Simulation summary

r²SCAN predicts that NdFe4Sb12 (Im-3) has a cell volume per atom of 22.7 Å3/atom.